According to revTPSS, NiZnAs in #129 (remark: doubtful: it includes the strain energy of another functional's geometry) has an energy relative to the F-43m structure of -38.05 meV/atom.

At the HSE06+D3(BJ) level, indium(III) telluride in #156 (remark: doubtful: it includes the strain energy of another functional's geometry) shows an energy relative to the F-43m structure of 229.5 meV/atom.